Cu7Pt4 in P1, triclinic by r2SCAN => total DOS at the Fermi energy calculated with SOC 0.42 per eV per atom, spin-orbit-corrected cohesive energy E_coh 4.47 eV per atom
PdIrVS4 in Imma by r2SCAN => total DOS at the Fermi energy calculated with SOC 0.53 per eV per atom
AgIrSr3 in C2/m, monoclinic by r2SCAN => total DOS at the Fermi energy calculated with SOC 0.61 per eV per atom
SnY2Si in Amm2, orthorhombic by r2SCAN => total DOS at the Fermi energy calculated with SOC 0.46 per eV per atom
Na6SbF12 in R-3 by r2SCAN => total DOS at the Fermi energy calculated with SOC 0.74 per eV per atom
PtNdGe2 in Immm, orthorhombic by r2SCAN => total DOS at the Fermi energy calculated with SOC 0.29 per eV per atom
ThFe4P2 in Pnnm by r2SCAN => total DOS at the Fermi energy calculated with SOC 0.49 per eV per atom
Cu3PdSr2Sb4 in P-4m2, tetragonal by r2SCAN => total DOS at the Fermi energy calculated with SOC 0.36 per eV per atom
Sr2Pt4Ga3P in P-4m2 by r2SCAN => total DOS at the Fermi energy calculated with SOC 0.42 per eV per atom
Ba2CaAuO6 in Fm-3m by r2SCAN => total DOS at the Fermi energy calculated with SOC 0.81 per eV per atom
P2H4I3 in C2/c, monoclinic by r²SCAN+rVV10 => total DOS at the Fermi energy calculated with SOC 0.04 per eV per atom
MoNi8Ir2 in P-1 by r2SCAN => total DOS at the Fermi energy calculated with SOC 1.06 per eV per atom
AlAu4Mn in C2/m, monoclinic by r2SCAN => total DOS at the Fermi energy calculated with SOC 0.25 per eV per atom
Au3Sn2Si in C2/c by r2SCAN => total DOS at the Fermi energy calculated with SOC 0.36 per eV per atom
Au2Sr2Ba in P4/mbm, tetragonal by r2SCAN => total DOS at the Fermi energy calculated with SOC 0.60 per eV per atom
Sn3Hf5N in P63/mcm, hexagonal by r2SCAN => total DOS at the Fermi energy calculated with SOC 0.41 per eV per atom
HfTiSi2 in Pmc21 by r2SCAN => total DOS at the Fermi energy calculated with SOC 0.22 per eV per atom, spin-orbit-corrected cohesive energy E_coh 5.79 eV per atom
V6SiSb in Pm-3, cubic by r2SCAN => total DOS at the Fermi energy calculated with SOC 1.06 per eV per atom
Sn2Lu in Cmcm, orthorhombic by r2SCAN => total DOS at the Fermi energy calculated with SOC 0.38 per eV per atom
Zn9Pt2La in I41/amd, tetragonal by r2SCAN => total DOS at the Fermi energy calculated with SOC 0.45 per eV per atom, spin-orbit-corrected cohesive energy E_coh 2.77 eV per atom
Hf4MnRu3 in Pmmm by r2SCAN => total DOS at the Fermi energy calculated with SOC 0.32 per eV per atom, spin-orbit-corrected cohesive energy E_coh 6.36 eV per atom
Cr2TlSe4 in P2/m, monoclinic by r²SCAN+rVV10 => total DOS at the Fermi energy calculated with SOC 0.30 per eV per atom
Ga4Au3La in P4/mmm, tetragonal by r2SCAN => total DOS at the Fermi energy calculated with SOC 0.43 per eV per atom
InAu6 in R-3, rhombohedral by r2SCAN => total DOS at the Fermi energy calculated with SOC 0.32 per eV per atom
AuNi4N in C2/c, monoclinic by r2SCAN => total DOS at the Fermi energy calculated with SOC 0.67 per eV per atom
TaMo2Te6 in C2/m by r²SCAN+rVV10 => total DOS at the Fermi energy calculated with SOC 0.20 per eV per atom
Cu3Bi2O8 in P21/c, monoclinic by r²SCAN+U => total DOS at the Fermi energy calculated with SOC 0.34 per eV per atom
Ga3Pt8La3 in C2/m, monoclinic by r2SCAN => total DOS at the Fermi energy calculated with SOC 0.33 per eV per atom
Ti6CoTe2 in P-62m by r2SCAN => total DOS at the Fermi energy calculated with SOC 0.77 per eV per atom
Hf2GaC in R-3m by r2SCAN => total DOS at the Fermi energy calculated with SOC 0.26 per eV per atom
IrNb2Si2 in P4/mbm, tetragonal by r2SCAN => total DOS at the Fermi energy calculated with SOC 0.87 per eV per atom, spin-orbit-corrected cohesive energy E_coh 6.40 eV per atom
SnCaSr2O in P4/mmm, tetragonal by r²SCAN+rVV10 => total DOS at the Fermi energy calculated with SOC 0.007 per eV per atom